Simulation summary

r2SCAN+D3(BJ) run on TaSn4Se10 (P-3m1), neutral Se vacancy (site 5 of 5), 45 atoms per supercell, pure elements as reference (remark: doubtful: the cells may differ in a second way, such as a distortion that only some of them made, so their differences needn't come from the stated change) finished: formation energy = 1.5 eV
DFT-LDA run on InSb5Te9 (P1), neutral native Sb interstitial, 30 atoms per supercell, pure elements as reference (remark: doubtful: it includes the strain energy of another functional's geometry) finished: formation energy = 1.5 eV
r2SCAN+D3(BJ)-ATM run on Rb2SeF4Br2 (I4/mmm), neutral Se vacancy, 36 atoms per supercell, pure elements as reference finished: formation energy = 3.7 eV
MACE-MPA-0 (machine-learned potential) run on Ta2WMo (F-43m), neutral W vacancy, 32 atoms per supercell, pure elements as reference finished: formation energy = 3.8 eV
PET-OMat-S (machine-learned potential) run on Ge4Si3C3 (Cm), neutral Ge vacancy (next to 1 Ge and 3 Si), 30-atom cell, from the pure elements (remark: doubtful: the cell's symmetry or starting geometry may have kept it from a lower structure) finished: formation energy = -0.8 eV
r2SCAN meta-GGA run on RbK2Bi (Fm-3m), neutral Rb-on-K antisite, 32 atoms per supercell, pure elements as reference finished: formation energy = 0.1 eV
HSE06 hybrid DFT run on CuSnSb2 (I-42d), neutral Cu vacancy, 32 atoms per supercell, pure elements as reference (remark: doubtful: it includes the strain energy of another functional's geometry) finished: formation energy = 0.8 eV
DFT (PBEsol) run on NiCu3Al6 (P3m1), neutral Cu vacancy (site 3 of 3), 30-atom cell, from the pure elements finished: formation energy = 0.8 eV
PET-OMat-S (machine-learned potential) run on ZrRh5Si (P4/mmm), neutral Ar interstitial, 28-atom cell, from the pure elements finished: formation energy = 3.7 eV
HSE06 hybrid DFT run on Ti5Ru8Al3 (P2/m), neutral Ru-on-Ti antisite (next to 1 Al, 8 Ru and 5 Ti), 32-atom cell, from the pure elements (remark: doubtful: it includes the strain energy of another functional's geometry) finished: formation energy = 3.4 eV
r2SCAN meta-GGA run on FePd8 (I4/mmm), neutral O in an interstitial position, supercell of 27 atoms, under iron-rich conditions (remark: doubtful: it includes the strain energy of another functional's geometry) finished: formation energy = 1.1 eV
DFT-LDA run on Ag3Zn3Al2 (C2/m), neutral Al-on-Ag antisite (14-fold site), 32 atoms per supercell, pure elements as reference (remark: doubtful: it includes the strain energy of another functional's geometry) finished: formation energy = 0.4 eV